When a sheet of AlTaSe2Te2 (-1.5% uniaxial strain along a shortest lattice vector) is calculated with DFT-PBEsol (remark: doubtful), the strain energy E_s is 1.602 meV atom⁻¹.